DFT results

Task: estimate the DFT (PBEsol) result for a slab cut parallel to the (001) plane of dysprosium selenide (DySe) (thickness ≈ 12 Å).
Answer: N(E) within ~0.2 eV of EF 3.542 states/eV per atom, spin polarization P close to the Fermi level -92.79 % and maximum atom-resolved spin moment 4.483 μB

Task: estimate the LDA+SOC result for a slab cut parallel to the (0001) plane of Au-Cu-Sn compound AuCu2Sn4 (thickness ≈ 9 Å, indices referred to the ordered cell).
Answer: N(E) within ~0.2 eV of EF 0.516 states/eV per atom

Q: What does HSE06 hybrid DFT give for the (101) surface of La4YSn3 (I4/mcm) (11.1 Å film)?
A: The N(E) within ~0.2 eV of EF is 0.788 states/eV per atom.

Task: estimate the r2SCAN meta-GGA result for the (11-20) surface of CoNi5 (P-6m2) (4.9 Å film).
Answer: N(E) within ~0.2 eV of EF 0.986 states/eV per atom, spin polarization P close to the Fermi level -65.80 % and maximum atom-resolved spin moment 2.183 μB

Task: estimate the DFT (PBEsol) result for a (10-10) slab of zirconium platinum silicide (ZrPtSi) (#186) (thickness t = 7.3 Å).
Answer: N(E) within ~0.2 eV of EF 0.624 states/eV per atom

Q: What does r²SCAN+D3(BJ) give for a 2D sheet of Hf2S4Se2V (#12) (2L)?
A: The N(E) within ~0.2 eV of EF is 0.178 states/eV per atom, the spin polarization P close to the Fermi level is 82.28 % and the maximum atom-resolved spin moment is 1.162 μB.

Q: What does AM05 give for a (110) slab of Sc-Pd-Zn compound ScPd5Zn4 (#123) (thickness t = 9.0 Å)?
A: The N(E) within ~0.2 eV of EF is 0.344 states/eV per atom.

Task: estimate the HISS result for the (100) surface of CoPdNi (C2/m) (21.3 Å film).
Answer: N(E) within ~0.2 eV of EF 0.258 states/eV per atom, spin polarization P close to the Fermi level -20.66 % and maximum atom-resolved spin moment 2.361 μB

Q: What does r²SCAN+rVV10 give for the V-Mo-Mn compound V5MoMn4 (#123)?
A: The N(E) within ~0.2 eV of EF is 0.538 states/eV per atom.

Task: estimate the r2SCAN meta-GGA result for a slab cut parallel to the (110) plane of Mg-Mn-Rh-Pt compound MgMnRhPt (roughly 9 Å in thickness, outermost Mg sites occupied by Cd).
Answer: N(E) within ~0.2 eV of EF 0.513 states/eV per atom, spin polarization P close to the Fermi level 1.87 % and maximum atom-resolved spin moment 4.213 μB

Q: What does DFT (PBEsol) give for the Ba-La-Co compound BaLa2Co (#164)?
A: The N(E) within ~0.2 eV of EF is 1.054 states/eV per atom, the Fermi-surface average of vF is 2.555 10⁵ m/s, the polycrystalline shear modulus in the Voigt-Reuss-Hill approximation is 9.75 GPa, the modulus of elasticity (Hill average) is 25.52 GPa, the C11 is 45.14 GPa and the C12 is 19.73 GPa.

Task: estimate the vdW-DF-C09 result for lanthanum bismuth sulfide (La3BiS2) (#164).
Answer: N(E) within ~0.2 eV of EF 0.481 states/eV per atom